Simulation summary

Formula; Symmetry; System; Theory; Remark; Isotropic ⁹¹Zr HFCC [MHz]
monoclinic ZrO2; P2_1/c, no. 14; Ti–Sc defect pair (Ti_Zr–Sc_Zr), charge 0, spin 1/2, about C1 symmetry, nucleus: Zr with 7 O at 2.04 to 2.26 Å, 2.18 Å from the atom with the most spin; DD-PBE0 on HSE06 geometries; "a lower, rearranged state exists; the isotropic part is numerically unsure by about 3 MHz; the isotropic part lacks core polarization"; 10.0